Crystal, Space group, System, Method, Remark, Calculated band-gap energy [eV], experiment
LaMoO4, "P21/c, monoclinic", -, hybrid DFT (HSE06), -, 1.5, -
GaMo4Te4Se4, "F-43m, cubic", -, DFT (r2SCAN), -, 0.3, -
Pr2GeS, "R-3m, rhombohedral", -, hybrid DFT (HSE06), 4f levels left out, 0.0, -
Cu8TlAl27As18Se18, "Pm, monoclinic", spin polarization neglected, r²SCANh, -, 1.7, -
Sr6YRh(BO3)6, "R-3, rhombohedral", -, hybrid DFT (HSE06), -, 4.4, -
VO, "Pmmn, orthorhombic", -, hybrid DFT (HSE06), -, 3.2, -
Ba2CdAs2, "Cmc21, orthorhombic", -, an optimally tuned hybrid with spin-orbit coupling, -, 1.1, -
Rb2SnO3, "Cmcm, orthorhombic", -, hybrid DFT (HSE06), -, 3.9, -
CuZn2AlSe4, "I-4, tetragonal", -, r²SCAN+rVV10, -, 1.5, -
AgMg2InSe4, "Pmn21, orthorhombic", -, an optimally tuned hybrid with spin-orbit coupling, -, 2.8, -
NaCaAlSi2O7, "P21, monoclinic", -, hybrid DFT (HSE06), -, 6.5, -
AcTaO4, "Cmc21, orthorhombic", -, hybrid DFT (HSE06), -, 4.9, -
Na2AgF4, "P21/c, monoclinic", -, hybrid DFT (HSE06), -, 3.1, -
La2Au3Sb, "Pmm2, orthorhombic", -, r²SCAN+rVV10, -, 0.0, -
Zr16BiAs15, "Im-3m, cubic", -, DFT (r2SCAN), -, 0.0, -
Ba2Sr5B4S13, "C2/c, monoclinic", -, hybrid DFT (HSE06), -, 3.4, -
Zn16Nb7SbN24, "Pm, monoclinic", -, r²SCANh, -, 3.1, -
Sc11Ga20ReO48, "F222, orthorhombic", -, hybrid DFT (HSE06), -, 2.4, -
α-SnO, -, -, hybrid DFT (HSE06), -, 0.8, "band gap = 0.7 eV (indirect, approximate)"
In2Ge2O7, Fd-3m, -, hybrid DFT (HSE06), -, 3.1, In2Ge2O7 (C2/m): band gap = 4.43 eV
MgGeAs2, I-42d, -, DD-RSH-CAM with spin-orbit coupling, -, 1.6, -
Ba24Sr11MgO36, Pm, -, r²SCAN0, -, 4.6, -
Sc3SbS, "C2/c, monoclinic", -, r²SCAN+rVV10, -, 0.0, -
CdMoTeO6, P-421m, -, hybrid DFT (HSE06), -, 4.3, band gap = 3.59 eV (tetragonal)